Crystal	Space group	Theory	Result	observed
CsIrSn4	I4/mcm	DFT (PBE)	density 6.73 g/cm³; energy above competing phases 19 meV/atom; cohesive energy 3.70 eV/atom; states at Fermi level 0.19 per eV per atom	-
RhOF	Pmn21	r2SCAN meta-GGA	density 6.86 g/cm³; energy above competing phases 14 meV/atom; cohesive energy 4.34 eV/atom	-
Li3Sr3Al2P2	R3m	r2SCAN meta-GGA	density 2.76 g/cm³; cohesive energy 3.14 eV/atom; states at Fermi level 0.314 per eV per atom	-
CsBe2BS4	Ima2	r2SCAN+rVV10	density 2.71 g/cm³; energy above competing phases 74 meV/atom; cohesive energy 4.46 eV/atom	-
CdI2-type PtO2	-	rev-vdW-DF2	density 10.66 g/cm³; energy above competing phases 48 meV/atom	density = 10.2 g/cm³
MgPd2Tl	Fm-3m	r2SCAN+rVV10	density 10.82 g/cm³; energy above competing phases 16 meV/atom; cohesive energy 3.72 eV/atom; states at Fermi level 0.36 per eV per atom	-
AlB2-type CaB2	-	DFT (PBE)	density 2.80 g/cm³; energy above competing phases 187 meV/atom; cohesive energy 4.94 eV/atom; states at Fermi level 0.32 per eV per atom	-
BaCuAs	P63/mmc	r2SCAN+rVV10	density 6.18 g/cm³; energy above competing phases -43 meV/atom; cohesive energy 4.05 eV/atom; states at Fermi level 0.07 per eV per atom	-
CoAl3O6	R3	r2SCAN+U	density 4.60 g/cm³; energy above competing phases 22 meV/atom	-
GdIBrCl	P-1	r2SCAN+D4	density 4.36 g/cm³	-
PbGeF6	R-3	r2SCAN meta-GGA	density 6.50 g/cm³; cohesive energy 4.18 eV/atom	-
NaScSe2	R-3m	r2SCAN+rVV10	density 4.16 g/cm³; energy above competing phases -144 meV/atom; cohesive energy 4.53 eV/atom	-
Ca19CrS20	P21	r2SCAN meta-GGA	density 2.65 g/cm³; energy above competing phases 20 meV/atom; cohesive energy 4.92 eV/atom	-
ZrAgAu	I4mm	r2SCAN meta-GGA	density 11.66 g/cm³; energy above competing phases 36 meV/atom; cohesive energy 4.34 eV/atom; states at Fermi level 0.31 per eV per atom	-
SrPtP	P213	r2SCAN meta-GGA	density 7.97 g/cm³; cohesive energy 4.88 eV/atom; states at Fermi level 0.226 per eV per atom	-
YSc(PO4)2	I-4m2	r2SCAN meta-GGA	density 3.98 g/cm³; energy above competing phases 21 meV/atom; cohesive energy 6.35 eV/atom	-